Task: estimate the HSE06 result for a Ga_Ge-Al_Ge pair in rutile germania (in its lowest form at each charge) (remark: the supercell may bias an open shell's anisotropy; not checked against measurements).
Answer: linear strain dependence of the formation energy under in-plane biaxial tension on (001), defect charge -1, Fermi level pinned at the valence band edge -54 meV/% and linear coefficient of E_f(ε) for uniaxial stress in the [100] direction, ε > 0 in tension, charge state -1, εF at the VBM -15 meV/%

Task: estimate the r2SCAN result for a Va_O-La_Hf pair in hafnon (hafnium orthosilicate) (in its lowest form at each charge) (remark: the supercell may bias an open shell's anisotropy; not checked against measurements).
Answer: linear strain dependence of the formation energy under in-plane biaxial tension on (001), defect charge -2, Fermi level pinned at the valence band edge -205 meV/%, lowest slope of formation energy vs. tensile strain among defect orientations, uniaxial stress along [100], charge -2, Fermi level at the valence band maximum -146 meV/% and max. dE_f/dε over orientations (uniaxial stress ∥ [100], tensile ε > 0, q = -2, EF = E_VBM) -49 meV/%

Q: What does r2SCAN give for Pt on Zr's site in rock-salt ZrN in Fm-3m (remark: not checked against measurements)?
A: The lowest (most negative or least positive) strain derivative of the formation energy among defect orientations, (001) biaxial tension is -155 meV/%, the upper bound over defect orientations of the formation energy change per unit tensile biaxial strain in the (001) plane is -115 meV/%, the strain derivative of the defect formation energy for uniaxial stress along [100] (tensile strain positive), minimum over defect orientations is -64 meV/% and the highest slope of formation energy vs. tensile strain among defect orientations, uniaxial stress along [100] is -31 meV/%.

Q: What does DD-r2SCAN give for a W_Hf-Mg_Hf pair in monoclinic hafnia in P2_1/c (in its lowest form at each charge) (remark: the supercell may bias an open shell's anisotropy; not checked against measurements)?
A: The linear strain dependence of the formation energy under in-plane biaxial tension on (001), defect charge -2, Fermi level pinned at the valence band edge is 3 meV/% and the linear coefficient of E_f(ε) for uniaxial stress in the [100] direction, ε > 0 in tension, charge state -2, εF at the VBM is -86 meV/%.

Task: estimate the DD-r2SCAN result for N on O's site next to Sc on Hf's site in HfZrO4 in Pc (an ordered alloy, in its lowest form at each charge) (remark: the supercell may bias an open shell's anisotropy; not checked against measurements).
Answer: linear strain dependence of the formation energy under in-plane biaxial tension on (001), defect charge +1, Fermi level pinned at the valence band edge -30 meV/% and linear coefficient of E_f(ε) for uniaxial stress in the [100] direction, ε > 0 in tension, charge state +1, εF at the VBM 26 meV/%

Task: estimate the DD-r2SCAN result for Ga on Mg's site next to N on O's site in MgO in Fm-3m (in its lowest form at each charge) (remark: the supercell may bias an open shell's anisotropy; not checked against measurements).
Answer: minimum dE_f/dε over defect orientations for biaxial tensile strain in the (001) plane, q = +1, EF at the VBM -47 meV/%, largest (most positive) strain derivative of the formation energy among defect orientations, (001) biaxial tension, charge state +1, Fermi level at the valence band maximum -25 meV/%, lowest slope of formation energy vs. tensile strain among defect orientations, uniaxial stress along [110], charge +1, Fermi level at the valence band maximum -57 meV/% and max. dE_f/dε over orientations (uniaxial stress ∥ [110], tensile ε > 0, q = +1, EF = E_VBM) 13 meV/%

Q: What does r2SCAN give for a Va_Al-Cl_O pair in α-aluminum oxide in R-3c (in its lowest form at each charge) (remark: the supercell may bias an open shell's anisotropy; not checked against measurements)?
A: The linear strain dependence of the formation energy under in-plane biaxial tension on (001), defect charge -1, Fermi level pinned at the valence band edge is -259 meV/%, the lowest slope of formation energy vs. tensile strain among defect orientations, uniaxial stress along [100], charge -1, Fermi level at the valence band maximum is -147 meV/% and the max. dE_f/dε over orientations (uniaxial stress ∥ [100], tensile ε > 0, q = -1, EF = E_VBM) is -8 meV/%.

Q: What does HSE06 give for a Zr_Si-S_O pair in alpha-quartz silicon dioxide (in its lowest form at each charge) (remark: the supercell may bias an open shell's anisotropy; not checked against measurements)?
A: The linear strain dependence of the formation energy under in-plane biaxial tension on (001), defect charge +1, Fermi level pinned at the valence band edge is -87 meV/%, the lowest slope of formation energy vs. tensile strain among defect orientations, uniaxial stress along [100], charge +1, Fermi level at the valence band maximum is -88 meV/% and the max. dE_f/dε over orientations (uniaxial stress ∥ [100], tensile ε > 0, q = +1, EF = E_VBM) is 43 meV/%.

Task: estimate the DD-r2SCAN result for a Ti_In-N_O pair in bixbyite indium(III) oxide (in its lowest form at each charge) (remark: the supercell may bias an open shell's anisotropy; not checked against measurements).
Answer: minimum dE_f/dε over defect orientations for biaxial tensile strain in the (001) plane, q = +3, EF at the VBM -85 meV/%, largest (most positive) strain derivative of the formation energy among defect orientations, (001) biaxial tension, charge state +3, Fermi level at the valence band maximum 32 meV/%, lowest slope of formation energy vs. tensile strain among defect orientations, uniaxial stress along [110], charge +3, Fermi level at the valence band maximum -32 meV/% and max. dE_f/dε over orientations (uniaxial stress ∥ [110], tensile ε > 0, q = +3, EF = E_VBM) 25 meV/%